DFT results

TaAl [Fd-3m] by r2SCAN+rVV10 -> mass per unit volume 10.47 g/cc, cohesive energy (E_coh) 6.03 eV atom⁻¹, density of states at the Fermi level 0.718 per eV per atom
Mn7Ir4Pt [P-4m2] by r2SCAN -> mass per unit volume 13.44 g/cc, E_hull (compound itself excluded from the hull) 44 meV/atom, cohesive energy (E_coh) 5.17 eV atom⁻¹, density of states at the Fermi level 0.60 per eV per atom
Mg2VSe4F [P63/mmc] by r2SCAN+rVV10 -> mass per unit volume 4.07 g/cc, E_hull (compound itself excluded from the hull) 282 meV/atom, cohesive energy (E_coh) 3.86 eV atom⁻¹, density of states at the Fermi level 0.13 per eV per atom
Ta2VO7 [Cc] by r2SCAN+U+rVV10 -> mass per unit volume 7.77 g/cc, E_hull (compound itself excluded from the hull) 29 meV/atom
Li8Mn3Si4O15 [Cm] by r2SCAN+U -> mass per unit volume 2.99 g/cc
Mg2HfV2O6 [Pnma] by r2SCAN+U -> mass per unit volume 5.98 g/cc, E_hull (compound itself excluded from the hull) 64 meV/atom
gamma-P3N5 by r2SCAN -> mass per unit volume 3.61 g/cc, E_hull (compound itself excluded from the hull) 88 meV/atom, cohesive energy (E_coh) 4.60 eV atom⁻¹ [experimental value: density 3.65 g/cm³ (γ)]
VRu3Rh2Ir2 [Fmmm] by r2SCAN -> mass per unit volume 14.37 g/cc, cohesive energy (E_coh) 6.26 eV atom⁻¹, density of states at the Fermi level 0.909 per eV per atom
Nb2Mn3Si [P63/mmc] by r2SCAN -> mass per unit volume 7.67 g/cc, E_hull (compound itself excluded from the hull) 21 meV/atom, cohesive energy (E_coh) 4.85 eV atom⁻¹, density of states at the Fermi level 0.83 per eV per atom
ZrTi2O5 [P2/c] by r2SCAN+U -> mass per unit volume 4.90 g/cc, E_hull (compound itself excluded from the hull) 32 meV/atom
HfTaMoFe6 [I41md] by r2SCAN -> mass per unit volume 10.68 g/cc, E_hull (compound itself excluded from the hull) 73 meV/atom, cohesive energy (E_coh) 5.39 eV atom⁻¹, density of states at the Fermi level 0.67 per eV per atom
ScHf3N5 [P-1] by r2SCAN -> mass per unit volume 9.42 g/cc, E_hull (compound itself excluded from the hull) 27 meV/atom, cohesive energy (E_coh) 7.15 eV atom⁻¹
Bi3RuO7 [C2221] by r2SCAN -> mass per unit volume 8.90 g/cc, E_hull (compound itself excluded from the hull) 14 meV/atom, cohesive energy (E_coh) 4.24 eV atom⁻¹
Hf7Si [C2/m] by r2SCAN -> mass per unit volume 12.67 g/cc, E_hull (compound itself excluded from the hull) 53 meV/atom, cohesive energy (E_coh) 6.39 eV atom⁻¹, density of states at the Fermi level 0.57 per eV per atom
Zn2GeO3 [P212121] by r2SCAN -> mass per unit volume 5.24 g/cc, E_hull (compound itself excluded from the hull) 70 meV/atom, cohesive energy (E_coh) 4.06 eV atom⁻¹
Ca2FeTcO6 [R-3] by r2SCAN+U -> mass per unit volume 4.80 g/cc, density of states at the Fermi level 0.383 per eV per atom
LiFeAlH6 [P312] by r2SCAN -> mass per unit volume 2.08 g/cc, cohesive energy (E_coh) 2.88 eV atom⁻¹
Si2BAs [I-42d] by r2SCAN -> mass per unit volume 3.63 g/cc, E_hull (compound itself excluded from the hull) 18 meV/atom
InMoO [P-3] by r2SCAN -> mass per unit volume 7.47 g/cc, E_hull (compound itself excluded from the hull) 80 meV/atom, cohesive energy (E_coh) 4.62 eV atom⁻¹, density of states at the Fermi level 0.36 per eV per atom
ReCoCu2AuGe [P4/nmm] by r2SCAN -> mass per unit volume 13.37 g/cc, E_hull (compound itself excluded from the hull) 120 meV/atom, cohesive energy (E_coh) 4.50 eV atom⁻¹, density of states at the Fermi level 0.39 per eV per atom
TiSi2O5 [C2/m] by r2SCAN+U -> mass per unit volume 2.51 g/cc, E_hull (compound itself excluded from the hull) 139 meV/atom
Al(AsF6)F2 [P-1] by r2SCAN -> mass per unit volume 3.32 g/cc, E_hull (compound itself excluded from the hull) 1 meV/atom, cohesive energy (E_coh) 4.23 eV atom⁻¹
Mg2CoO4 [P4122] by r2SCAN+U -> mass per unit volume 4.17 g/cc, E_hull (compound itself excluded from the hull) 171 meV/atom
HfMo4C5 [R-3m] by PBEsol -> mass per unit volume 9.89 g/cc, E_hull (compound itself excluded from the hull) 36 meV/atom, density of states at the Fermi level 0.23 per eV per atom